Computed values

Formula; Symmetry; Functional; Shear modulus [GPa]; Young's modulus E [GPa]
trigonal Ni₃Mo₅Cl₂₄; P3̄1m; r²SCAN+U+rVV10; 7; 19
FeGa3; P2/c; DFT-r2SCAN; 19; 52
monoclinic Cu₂GeS₃; -; DFT-r2SCAN; 37; 96
rhombohedral Mg₆CoRu₃; R32; DFT-r2SCAN; 46; 120